Computed values

r²SCAN gives SrCd6ZnAg3 in Amm2 a largest Cd–ligand distance in the first coordination shell of 3.513 Å.
r²SCAN predicts that monoclinic Cd5Mg2STe6 in Cm, monoclinic (+1% uniaxial strain along [010]) has a largest Cd–ligand distance in the first coordination shell of 2.853 Å and a strain averaged over the two transverse directions of -0.344 %.
r²SCAN gives monoclinic HgCd2Mg2Te5 in Cm, monoclinic (-2% biaxial strain in the (001) plane) a largest Cd–ligand distance in the first coordination shell of 2.837 Å and a lattice strain perpendicular to the (001) planes of 2.315 %.
HSE06+D3 gives monoclinic CdClI in P2_1/m, monoclinic (+1.2% uniaxial strain along [001]) a largest Cd–ligand distance in the first coordination shell of 2.982 Å and a strain averaged over the two transverse directions of -0.379 %.
HSE06+D3 predicts that monoclinic CdN3 in P2_1/c, monoclinic (at 12 GPa) has a largest Cd–ligand distance in the first coordination shell of 2.891 Å and a relative volume change of -19.96 %.